Simulation summary

2H beta-GaSe, substitutional tin on the gallium site, 1 in 16
functional: PW91
calculated HOMO-LUMO gap: 0.000 eV

CdCu2GeTe4 (C2), substitutional arsenic on the tellurium site (site 1 of 2), under +0.75% of biaxial strain in the (110) plane, 1 in 20
functional: r2SCAN+rVV10
calculated HOMO-LUMO gap: 0.000 eV

Si4CGe3 (Pm)
functional: PW91
calculated HOMO-LUMO gap: 0.000 eV

Si5CGe4 (Cm), neutral germanium interstitial, 30-atom cell
functional: GGA-PBEsol
remark: doubtful
calculated HOMO-LUMO gap: 0.000 eV

Ti2Mg3O7 (Cmc2_1), substitutional vanadium on the titanium site, 25% V
functional: HSE03
calculated HOMO-LUMO gap: 2.542 eV
net spin magnetization integrated over the cell: 1 Bohr magnetons
maximum local spin moment: 0.967 Bohr magnetons

PdPtSe2S2 (P-1), substitutional bromine on the selenium site (next to 2 Pt and 1 Se), 12.5% Br
functional: r2SCAN+rVV10
calculated HOMO-LUMO gap: 0.157 eV

Ge3N4 (I-43d), neutral germanium vacancy defect, 28-atom cell
functional: HSE
calculated HOMO-LUMO gap: 1.550 eV
net spin magnetization integrated over the cell: 4 Bohr magnetons
maximum local spin moment: 0.576 Bohr magnetons

As5SbSe2Te7 (P3m1), substitutional chlorine on the selenium site (3-fold site), 1 in 6
functional: DFT-LDA
calculated HOMO-LUMO gap: 0.000 eV

TaAs (I4_1md), substitutional phosphorus on the arsenic site, 1 in 18
functional: optB88-vdW
calculated HOMO-LUMO gap: 0.050 eV

CdZn3O4 (P3m1), Al substituting for Zn (site 1 of 6), 16.7% Al
functional: PBE+D3(BJ)
calculated HOMO-LUMO gap: 0.000 eV

Sn5Ge11 (P3m1), Bi substituting for Sn (site 4 of 5), 20% Bi
functional: r2SCAN+D3(BJ)
calculated HOMO-LUMO gap: 0.000 eV

La2O3 (C2/m), substitutional nitrogen on the oxygen site (12-fold site), under -4.5% of biaxial strain in the (11-20) plane, 1 in 15
functional: HSE
calculated HOMO-LUMO gap: 2.112 eV
net spin magnetization integrated over the cell: 1 Bohr magnetons
maximum local spin moment: 0.754 Bohr magnetons

In4PAs2Sb (Pm), neutral antisite antimony on the indium sublattice (next to 1 As, 1 P and 2 Sb), 32-atom cell
functional: PBE0
remark: doubtful: the step to a band edge, which was taken from another method's bands, may not hold here
calculated HOMO-LUMO gap: 0.000 eV

löllingite-type RuAs2, neutral interstitial nitrogen atom, 24-atom cell
functional: PBEsol0
calculated HOMO-LUMO gap: 0.000 eV
net spin magnetization integrated over the cell: 0.999 Bohr magnetons
maximum local spin moment: 0.284 Bohr magnetons

SiGe (Pmna), neutral germanium interstitial, under -3% of biaxial strain in the (001) plane, 32-atom cell
functional: GFN1-xTB (tight binding)
calculated HOMO-LUMO gap: 0.000 eV

C (Fmmm), nitrogen substitutional, 1 in 48
functional: SCC-DFTB+LJ (tight binding)
calculated HOMO-LUMO gap: 0.000 eV